Calculations on ordered Si0.5Ge0.5Bi3O7 [C2] with DFT (r2SCAN) (remark: doubtful: the cell and its end members may not have kept one structure) yield an alloy formation enthalpy from the C2221 parent compounds GeBi3O7 and SiBi3O7 of -1.041 meV per atom.